Calculations on VCrAs₄ [Cm, No. 8] with DFT (r2SCAN) yield a maximum sphere-projected spin moment of 2.19 Bohr magnetons.
With DFT (r2SCAN), we obtain for Co₄Rh₃Ir₂ [C2/m, No. 12] a maximum sphere-projected spin moment of 2.14 Bohr magnetons.